[r2SCAN] Ba5P4 [Cmce], Cs replacing Ba (Cs_Ba) (14-fold site), 1 of 20 replaced: lattice constant a = 16.71 Å, lattice constant b = 8.386 Å, lattice constant c = 8.470 Å, mean distance from the doped site to its 14 nearest neighbours = 3.801 Å, change in volume per atom = 0.232 %
[PBEsol] Hg3S2Se [Cmc2_1]: bulk modulus = 57 GPa
[r2SCAN] TiTaC [P3m1]: density of states within about 0.2 eV of the Fermi level = 0.893 states/eV per atom, mean Fermi velocity = 2.890 10⁵ m/s
[PBEsol] CdCN2 [R-3m], Au replacing Cd (Au_Cd), 1 of 8 replaced (remark: doubtful: the moment doesn't fit the electron count, so bands are partly filled on this k-mesh): net spin moment of the cell = 0.875 μB, largest spin moment on one atom = 0.329 μB
[HSE06] ordered Cd0.75Zn0.25Se0.75Te0.25 [Pmm2], neutral Se vacancy (V_Se) (site 1 of 3), 32-site supercell, all Δμ = 0 relative to the elemental phases (remark: doubtful: it includes the strain energy of another functional's geometry): formation energy = 3.15 eV
[HSE06] InMnVF6 [P312], (11-20) surface, 11.0 Å film (remark: doubtful: the cells may differ in a second way, such as a distortion that only some of them made, so their differences needn't come from the stated change): computed band gap = 3.04 eV
[r2SCAN] Sc4Zr [I4/m], (1 1 0) surface, 15.2 Å thick layer: mean distance to the nearest neighbour = 3.143 Å, distance between the film's outermost nuclei = 14.14 Å, shortest distance between two atoms = 3.070 Å
[PBEsol] Ba4PdAu3 [Pmm2]: density of states within about 0.4 eV of the Fermi level = 0.642 states/eV per atom